Calculated properties

## kesterite-type Cu2ZnGeTe4, +1.5% uniaxial strain along [001]
HSE12 results
theoretical smallest direct gap: 0.965 eV

## Ti2Co3NiSi4 [C222]
DFT-PBEsol results
elastic Debye temperature: 558.2 K

## tetragonal Hf2OCl5 [I4/mmm], +2% biaxial strain in the (001) plane
DFT (r2SCAN) results
strain normal to the (001) plane: -0.487 %

## Mn4CoPtNi4 [P4/m], +2% biaxial strain in the (001) plane
DFT-PBEsol results
remark: not the ground state
lattice constant a: 5.845 Å
lattice constant c: 3.464 Å
density: 9.941 g/cm³
mean distance to the nearest neighbour: 2.462 Å
shortest distance from Co to its first shell of neighbours: 2.475 Å
longest distance from Co to its first shell of neighbours: 2.508 Å

## tetragonal Na3NiO2 [P42/mnm]
hybrid DFT (HSE06) results
largest spin moment on one atom: 0.935 μB

## Sb2SSe2 [R3m]
rVV10 results
volume: 27 Å³/atom

## trigonal Hf5S2Se6Te2 [P3m1], -1.2% biaxial strain in the (0001) plane
LAK results
density of states within about 0.4 eV of the Fermi level: 0.178 states/eV per atom

## orthorhombic CrAg5 [Cmmm]
MACE-MPA-0 (machine-learned potential) results
energy of formation: 0.2 eV/atom